Q: What does r2SCAN give for a neutral vacant nitrogen site (Va_{N}) in Ca4Al2N [I4_1/amd]?
A: The total magnetic moment difference (cell with one vacancy minus perfect cell) is 0.00 μ_B.